Within ωB97M-V/SMD//B3LYP-D4, NH3-promoted Si–N hydrolysis of the silicon nitride model cluster Si(OH)3-NHSi(OH)3 in water (3 further explicit waters, etchant at 1 mol/L, associative path) (remark: this method missed its lab check) is found to have an electronic energy ΔE of the product complex referenced to the free reactants of -101.9 kJ mol⁻¹.

the aqueous cleavage of the Si-Sb bond of SiH2(OH)-SbH2 (a cluster model of antimony-doped silicon) by HF2⁻ with NH4⁺ (3 further explicit waters, etchant at 1 mol/L, its parts already together, associative path) was studied in ωB97M-V/SMD//B3LYP-D4 (remark: this method missed its lab check), where its electronic energy ΔE of the product complex referenced to the free reactants equals -133.5 kJ mol⁻¹.